Calculated properties

When Sc4SeS5 [C2/m] is calculated with HSE06 + SOC, the conductivity-to-relaxation-time ratio (undoped, most conductive direction, 600 K) is 0.0010 ×10¹⁸ per Ω m s, the conductivity-to-relaxation-time ratio (undoped, most conductive direction, 900 K) is 0.041 ×10¹⁸ per Ω m s, the intrinsic conductivity per relaxation time σ/τ at 600 K along the second most conductive axis is 0.00098 ×10¹⁸ per Ω m s, the intrinsic conductivity per relaxation time σ/τ at 900 K along the second most conductive axis is 0.039 ×10¹⁸ per Ω m s, the σ/τ (no doping, third principal direction, T = 600 K) is 0.00020 ×10¹⁸ per Ω m s and the σ/τ (no doping, third principal direction, T = 900 K) is 0.0071 ×10¹⁸ per Ω m s.
We ran r2SCAN + SOC on As4Ga2MgSn [I-42m] (remark: The undoped crystal's own electrons and holes change the coefficient by 10 μV/K or more up to 10¹⁸ per cm³ at 900 K, and the second set's often at heavier doping and lower temperature too. Those values hang on the gap, and on giving electrons and holes the same relaxation time. r2SCAN usually makes a gap too narrow. HSE06 gives these bands a gap of 1.10 eV) and found that its intrinsic conductivity per unit relaxation time (σ/τ) at T = 600 K is 0.0022 ×10¹⁸ per Ω m s and its intrinsic conductivity per unit relaxation time (σ/τ) at T = 900 K is 0.047 ×10¹⁸ per Ω m s.
We ran r2SCAN + SOC on Cu3Mg2O6Sb [R-3c] (remark: The undoped crystal's own electrons and holes change the coefficient by 10 μV/K or more up to 10¹⁸ per cm³ at 900 K, and the second set's often at heavier doping and lower temperature too. Those values hang on the gap, and on giving electrons and holes the same relaxation time. r2SCAN usually makes a gap too narrow. HSE06 gives these bands a gap of 2.50 eV) and found that its σ_aa/τ at zero doping and T = 900 K is 0.0023 ×10¹⁸ per Ω m s and its ratio of c-axis electrical conductivity to relaxation time at 900 K without doping is 0.0026 ×10¹⁸ per Ω m s.
We ran HSE06 + SOC on InAlSb2 [R3m] and found that its σ_aa/τ at zero doping and T = 600 K is 0.00041 ×10¹⁸ per Ω m s, its σ_aa/τ at zero doping and T = 900 K is 0.018 ×10¹⁸ per Ω m s, its ratio of c-axis electrical conductivity to relaxation time at 600 K without doping is 0.00024 ×10¹⁸ per Ω m s and its ratio of c-axis electrical conductivity to relaxation time at 900 K without doping is 0.012 ×10¹⁸ per Ω m s.
We ran r2SCAN + SOC on BaGe2Ru2 [Fddd] (remark: The undoped crystal's own electrons and holes change the coefficient by 10 μV/K or more up to 10²¹ per cm³ at 300 K, up to 10²¹ at 600 K and up to 10²¹ at 900 K, and the second set's often at heavier doping and lower temperature too. Those values hang on the overlap, and on giving electrons and holes the same relaxation time. HSE06 gives these bands no gap) and found that its intrinsic conductivity per unit relaxation time (σ/τ) at T = 300 K is 57 ×10¹⁸ per Ω m s, its intrinsic conductivity per unit relaxation time (σ/τ) at T = 600 K is 62 ×10¹⁸ per Ω m s and its intrinsic conductivity per unit relaxation time (σ/τ) at T = 900 K is 70 ×10¹⁸ per Ω m s.
When Ba3GeO [Pnma] is calculated with r2SCAN + SOC (remark: The undoped crystal's own electrons and holes change the coefficient by 10 μV/K or more up to 10¹⁹ per cm³ at 600 K and up to 10²⁰ at 900 K, and the second set's often at heavier doping and lower temperature too. Those values hang on the gap, and on giving electrons and holes the same relaxation time. r2SCAN usually makes a gap too narrow. HSE06 gives these bands a gap of 0.57 eV), the ratio of c-axis electrical conductivity to relaxation time at 300 K without doping is 0.00031 ×10¹⁸ per Ω m s, the ratio of c-axis electrical conductivity to relaxation time at 600 K without doping is 0.069 ×10¹⁸ per Ω m s and the ratio of c-axis electrical conductivity to relaxation time at 900 K without doping is 0.58 ×10¹⁸ per Ω m s.
We ran HSE06 + SOC on CdHg2S3 [Cc] and found that its conductivity-to-relaxation-time ratio (undoped, most conductive direction, 600 K) is 0.00061 ×10¹⁸ per Ω m s, its conductivity-to-relaxation-time ratio (undoped, most conductive direction, 900 K) is 0.023 ×10¹⁸ per Ω m s, its intrinsic conductivity per relaxation time σ/τ at 600 K along the second most conductive axis is 0.00060 ×10¹⁸ per Ω m s, its intrinsic conductivity per relaxation time σ/τ at 900 K along the second most conductive axis is 0.022 ×10¹⁸ per Ω m s, its σ/τ (no doping, third principal direction, T = 600 K) is 0.00060 ×10¹⁸ per Ω m s and its σ/τ (no doping, third principal direction, T = 900 K) is 0.022 ×10¹⁸ per Ω m s.
When Bi2Se6Sn3 [R-3m] is calculated with HSE06 + SOC, the σ_aa/τ at zero doping and T = 300 K is 0.44 ×10¹⁸ per Ω m s, the σ_aa/τ at zero doping and T = 600 K is 2.5 ×10¹⁸ per Ω m s and the σ_aa/τ at zero doping and T = 900 K is 5.8 ×10¹⁸ per Ω m s.